Computed values

Formula & Space group & Method & Volume [Å³ per atom] \\
\hline
Cu2O(SeO3) & P213 & r2SCAN+rVV10 & 12.4 \\